Computed values

formula	functional	remark	As–V pair migration energy along [33-2] (Ir sites) [eV]
As diffusion along the Σ11 (113)[1-10] symmetric tilt grain boundary in fcc Ir	r2SCAN	this method missed its lab check; may depend on the cell's width	2.50